{"compound": "bare GaN(101̄0) surface", "system": "C atom (bonded to H and 2 C, and to N of the surface) of intact adsorbed RuCp2, adsorbed at a surface density of 1.01 × 10¹⁴ per cm²", "method": "HSE06 ΔSCF on r²SCAN+rVV10 geometries", "remark": "its lab check passed, but had no case like this; partly dissociated, with a bond stretched by over 18%", "C 1s binding energy (referenced to the vacuum level of the adsorbate-free surface, calibrated to one measured line) [eV]": 290.62}
{"compound": "F–Si(100)(2×1) with one Si–F bond per dimer atom", "system": "C atom (in C4F5; bonded to 2 C, and to Si of the surface) of reacted hexafluorobutadiene (split into C4F5 (on Si) and F (on Si)), adsorbed at a surface density of 0.85 × 10¹⁴ per cm²", "method": "PBEsol ΔSCF on r²SCAN+rVV10 geometries", "remark": "its lab check passed, but had no case like this; other products may be lower", "C 1s binding energy (referenced to the vacuum level of the adsorbate-free surface, calibrated to one measured line) [eV]": 290.78}
{"compound": "bare AlN(101̄0) surface", "system": "C atom (in C2H6N; bonded to 3 H and N; C-N 1.42 Å) of the adsorbed product of the step Ti(NMe2)4 → Ti(NMe2)3* + NMe2*, adsorbed at a surface density of 1.08 × 10¹⁴ per cm²", "method": "HSE06 ΔSCF on r²SCAN+rVV10 geometries", "remark": "its lab check passed, but had no case like this; the product may have lower forms", "C 1s binding energy (referenced to the vacuum level of the adsorbate-free surface, calibrated to one measured line) [eV]": 290.60}
{"compound": "clean Cu(100) surface", "system": "C atom (in C5MoO5; bonded to O and Mo) of reacted Mo(CO)6 (split into C5MoO5 (on Cu) and CO (on Cu)), adsorbed at a surface density of 0.99 × 10¹⁴ per cm²", "method": "RPBE ΔSCF on r²SCAN+rVV10 geometries", "remark": "its lab check passed, but had no case like this; other products may be lower; a charge-transfer final state, so the main line may lie higher", "C 1s core-level binding energy relative to EF (calibrated against one experimental peak) [eV]": 285.99}
{"compound": "hydroxylated monoclinic HfO₂(001) surface (7.6 bridging OH/nm²)", "system": "C atom (in C12H29N3Ta; bonded to 2 H, N and C; one of 4 alike) of the adsorbed product of the step O-H* + Ta(NtBu)(NEt2)3 → O-Ta(NtBu)(NEt2)2* + HNEt2, adsorbed at a surface density of 0.95 × 10¹⁴ per cm²", "method": "PBEsol ΔSCF on r²SCAN+rVV10 geometries", "remark": "its lab check passed, but had no case like this; the product may have lower forms", "C 1s binding energy (referenced to the vacuum level of the adsorbate-free surface, calibrated to one measured line) [eV]": 290.34}
{"compound": "clean β-Si₃N₄(0001) surface", "system": "C atom (bonded to 3 H and C; 1.9 Å above the adsorbate-free surface's top heavy atom; one of 2 alike) of intact adsorbed SiH3(NiPr2), adsorbed at a surface density of 0.67 × 10¹⁴ per cm²", "method": "PBEsol ΔSCF on r²SCAN+rVV10 geometries", "remark": "its lab check passed, but had no case like this; the surface is metastable, as it has a lower form; at best metastable, as a reacted form is lower", "C 1s binding energy (referenced to the vacuum level of the adsorbate-free surface, calibrated to one measured line) [eV]": 290.95}
{"compound": "hydroxylated monoclinic ZrO₂(001) surface (7.5 bridging OH/nm²)", "system": "C atom (in C12H29N3Ta; bonded to 2 H, N and C; one of 4 alike) of the adsorbed product of the step O-H* + Ta(NtBu)(NEt2)3 → O-Ta(NtBu)(NEt2)2* + HNEt2, adsorbed at a surface density of 0.93 × 10¹⁴ per cm²", "method": "PBEsol ΔSCF on r²SCAN+rVV10 geometries", "remark": "its lab check passed, but had no case like this; the product may have lower forms", "C 1s binding energy (referenced to the vacuum level of the adsorbate-free surface, calibrated to one measured line) [eV]": 290.21}
{"compound": "α-cristobalite SiO₂(101) with OSiMe3 and OH coverages of 2.4 and 2.4 nm⁻²", "system": "C atom (in a molecule with no bond to the surface; bonded to 3 H and C; C-C 1.54 Å; one of 5 alike) of intact adsorbed 2,2,6,6-tetramethyl-3,5-heptanedione (enol), adsorbed at a surface density of 0.61 × 10¹⁴ per cm²", "method": "HSE06 ΔSCF on r²SCAN+rVV10 geometries", "remark": "its lab check passed, but had no case like this; one of several forms of this termination", "C 1s binding energy (referenced to the vacuum level of the adsorbate-free surface, calibrated to one measured line) [eV]": 290.20}
{"compound": "hydroxylated α-Al₂O₃ (0001) facet with bridge-bonded OH at a surface concentration of 15.3/nm²", "system": "C atom (in a molecule with no bond to the surface; bonded to H and 2 N; C-N 1.33 to 1.34 Å) of intact adsorbed 1,2,4-triazole, adsorbed at a surface density of 0.73 × 10¹⁴ per cm²", "method": "HSE06 ΔSCF on r²SCAN+rVV10 geometries", "C 1s binding energy (referenced to the vacuum level of the adsorbate-free surface, calibrated to one measured line) [eV]": 291.37}
{"compound": "pristine (101̄0)-oriented slab of wurtzite-phase ZnO", "system": "C atom (bonded to 3 H and C) of intact adsorbed EtOH, adsorbed at a surface density of 0.75 × 10¹⁴ per cm²", "method": "PBEsol ΔSCF on r²SCAN+rVV10 geometries", "C 1s binding energy (referenced to the vacuum level of the adsorbate-free surface, calibrated to one measured line) [eV]": 290.16}
{"compound": "clean W(110) surface", "system": "C atom (bonded to 2 H, O and C; one of 4 alike) of intact adsorbed Si(OEt)4, adsorbed at a surface density of 0.88 × 10¹⁴ per cm²", "method": "RPBE ΔSCF on r²SCAN+rVV10 geometries", "remark": "its lab check passed, but had no case like this; partly dissociated, with a bond stretched by over 18%; at best metastable, as a reacted form is lower", "C 1s core-level binding energy relative to EF (calibrated against one experimental peak) [eV]": 286.50}
{"compound": "Mo(110) with half a monolayer of O adsorbed at three-fold hollows in a (2×1) pattern", "system": "C atom (in C9H24HfN3; bonded to 2 H, N and C; one of 3 alike) of reacted Hf(NEtMe)4 (split into C9H24HfN3 (on Mo and O) and C3H8N (on Mo)), adsorbed at a surface density of 0.55 × 10¹⁴ per cm²", "method": "r²SCAN ΔSCF on r²SCAN+rVV10 geometries", "remark": "its lab check passed, but had no case like this; other products may be lower; the hole is probably overscreened in this small cell; a charge-transfer final state, so the main line may lie higher", "C 1s core-level binding energy relative to EF (calibrated against one experimental peak) [eV]": 285.94}
{"compound": "clean Ta(110) surface", "system": "C atom (in CO; bonded to O, and to 4 Ta of the surface) of reacted W(CO)6 (split into C5O5W (on Ta) and CO (on Ta)), adsorbed at a surface density of 0.81 × 10¹⁴ per cm²", "method": "RPBE ΔSCF on r²SCAN+rVV10 geometries", "remark": "its lab check passed, but had no case like this; other products may be lower", "C 1s core-level binding energy relative to EF (calibrated against one experimental peak) [eV]": 284.15}
{"compound": "O-precovered Ru(0001) (0.25 ML, hcp sites, 2×2)", "system": "C atom (bonded to 2 H, N and C; C-N 1.46 Å, C-C 1.53 Å; one of 3 alike) of intact adsorbed Hf(NEtMe)4, adsorbed at a surface density of 0.57 × 10¹⁴ per cm²", "method": "PBEsol ΔSCF on r²SCAN+rVV10 geometries", "remark": "its lab check passed, but had no case like this; the hole is probably overscreened in this small cell; a charge-transfer final state, so the main line may lie higher", "C 1s core-level binding energy relative to EF (calibrated against one experimental peak) [eV]": 286.07}